Crystal & Symmetry & Method & Result \\
\hline
PtNi$_{3}$Si$_{4}$ & #6 & DFT (r2SCAN) & Bader volume averaged over Ni sites 12.0 Å³; Bader volume averaged over Pt sites 19.9 Å³; Bader volume averaged over Si sites 11.5 Å³ \\
PtGeAs & #61 & DFT (r2SCAN) & Bader volume averaged over Pt sites 19.9 Å³; Bader volume averaged over Ge sites 15.2 Å³; Bader volume averaged over As sites 18.9 Å³ \\
In$_{2}$RhMgBa & #123 & DFT (r2SCAN) & Bader volume averaged over Ba sites 30.6 Å³; Bader volume averaged over Mg sites 10.9 Å³; Bader volume averaged over Rh sites 33.8 Å³; Bader volume averaged over In sites 30.5 Å³ \\
Zn3In3Ga8 & Immm & DFT (r2SCAN) & Bader volume averaged over Zn sites 16.0 Å³; Bader volume averaged over In sites 22.8 Å³; Bader volume averaged over Ga sites 18.9 Å³ \\
RhPt$_{5}$Se$_{12}$ & #12 & r2SCAN+rVV10 & Bader volume averaged over Pt sites 17.8 Å³; Bader volume averaged over Rh sites 15.4 Å³; Bader volume averaged over Se sites 23.1 Å³ \\
Sn$_{2}$Pd$_{9}$Hf & #123 & DFT (r2SCAN) & Bader volume averaged over Hf sites 12.3 Å³; Bader volume averaged over Pd sites 16.4 Å³; Bader volume averaged over Sn sites 15.7 Å³ \\
CuPd$_{2}$Zr$_{2}$ & #127 & DFT (r2SCAN) & Bader volume averaged over Zr sites 14.3 Å³; Bader volume averaged over Pd sites 21.7 Å³; Bader volume averaged over Cu sites 18.5 Å³ \\
CaAgLiBr$_{4}$ & #74 & r2SCAN+rVV10 & Bader volume averaged over Li sites 3.9 Å³; Bader volume averaged over Ag sites 24.5 Å³; Bader volume averaged over Ca sites 13.6 Å³; Bader volume averaged over Br sites 37.8 Å³ \\
SnPt$_{2}$ & #62 & DFT (r2SCAN) & Bader volume averaged over Pt sites 18.9 Å³; Bader volume averaged over Sn sites 14.6 Å³ \\
AgMg$_{5}$ & #8 & DFT (r2SCAN) & Bader volume averaged over Mg sites 12.2 Å³; Bader volume averaged over Ag sites 47.9 Å³ \\
Al$_{2}$AgCsBr$_{8}$ & #147 & r2SCAN+rVV10 & Bader volume averaged over Cs sites 38.9 Å³; Bader volume averaged over Ag sites 20.1 Å³; Bader volume averaged over Al sites 5.4 Å³; Bader volume averaged over Br sites 38.4 Å³ \\
NaBaZrF7 & Pnma & DFT (r2SCAN) & Bader volume averaged over Na sites 8.2 Å³; Bader volume averaged over Ba sites 22.6 Å³; Bader volume averaged over Zr sites 9.6 Å³; Bader volume averaged over F sites 14.1 Å³ \\
cubic Laves phase Al$_{2}$Yb & - & DFT (r2SCAN) & Bader volume averaged over Yb sites 17.3 Å³; Bader volume averaged over Al sites 21.3 Å³ \\
U$_{3}$Si$_{2}$C$_{2}$ & #139 & DFT (r2SCAN) & Bader volume averaged over U sites 19.2 Å³; Bader volume averaged over Si sites 17.2 Å³; Bader volume averaged over C sites 13.5 Å³ \\
AgCs$_{5}$Br$_{4}$ & #139 & r2SCAN+rVV10 & Bader volume averaged over Cs sites 41.8 Å³; Bader volume averaged over Ag sites 53.3 Å³; Bader volume averaged over Br sites 49.2 Å³ \\
U$_{2}$PN$_{2}$ & #164 & DFT (r2SCAN) & Bader volume averaged over U sites 17.4 Å³; Bader volume averaged over P sites 22.7 Å³; Bader volume averaged over N sites 12.5 Å³ \\
Ru$_{2}$SiB$_{2}$ & #139 & DFT (r2SCAN) & Bader volume averaged over Ru sites 14.1 Å³; Bader volume averaged over Si sites 9.9 Å³; Bader volume averaged over B sites 6.8 Å³ \\
Ir$_{2}$RhLa$_{4}$ & #12 & DFT (r2SCAN) & Bader volume averaged over La sites 26.5 Å³; Bader volume averaged over Rh sites 29.0 Å³; Bader volume averaged over Ir sites 32.8 Å³ \\
Nb3Se5Cl7 & P21/m & r2SCAN+rVV10 & Bader volume averaged over Nb sites 12.4 Å³; Bader volume averaged over Se sites 28.4 Å³; Bader volume averaged over Cl sites 27.5 Å³ \\
Ti$_{3}$GeC$_{2}$ MAX phase & - & DFT (r2SCAN) & Bader volume averaged over Ti sites 8.7 Å³; Bader volume averaged over Ge sites 21.6 Å³; Bader volume averaged over C sites 12.9 Å³ \\
Mo$_{3}$W$_{2}$Ta$_{3}$ & #47 & DFT (r2SCAN) & Bader volume averaged over Ta sites 14.9 Å³; Bader volume averaged over W sites 18.6 Å³; Bader volume averaged over Mo sites 16.6 Å³ \\
AuTaTiC & #160 & DFT (r2SCAN) & Bader volume averaged over Ti sites 9.7 Å³; Bader volume averaged over Ta sites 12.8 Å³; Bader volume averaged over Au sites 22.8 Å³; Bader volume averaged over C sites 11.9 Å³ \\
Zn$_{5}$PdBa$_{2}$ & #63 & DFT (r2SCAN) & Bader volume averaged over Ba sites 26.4 Å³; Bader volume averaged over Pd sites 29.5 Å³; Bader volume averaged over Zn sites 20.5 Å³ \\
BiAu$_{5}$Ag & #123 & DFT (r2SCAN) & Bader volume averaged over Ag sites 15.1 Å³; Bader volume averaged over Au sites 20.3 Å³; Bader volume averaged over Bi sites 25.9 Å³ \\